HfCoSi2 [Cmcm] | PET-OMat-S (machine-learned potential) | Hill-averaged shear modulus G_H 57.24 GPa | Young's modulus E in the Hill approximation 153.9 GPa | isotropic Poisson ratio (VRH) 0.345 | isotropic aggregate V_P 5.354 km/s | isotropic aggregate V_S 2.607 km/s | Debye temperature Θ_D from the average sound velocity 357.9 K